{"formula": "Sc₃GeN₂", "sg": "P6₃/mmc", "xc": "SCAN+rVV10", "N(E) within ~0.4 eV of E_F [states/eV per atom]": 0.216}
{"formula": "ramsdellite TiO₂", "case": "Cu incorporated on the Ti sublattice (CuTi), 1 out of 8", "xc": "r2SCAN+rVV10", "total spin moment per cell [μB]": 1, "highest spin magnetic moment among all atomic sites [μB]": 0.471}
{"formula": "Cd2SnO4", "sg": "C2/m", "case": "(010) surface, 8.2 Å film", "xc": "mBEEF", "ionisation energy [eV]": 6.06}
{"formula": "Ba3LaY3O9", "sg": "R3", "xc": "GGA-PBEsol", "formation energy [eV/atom]": -3.26}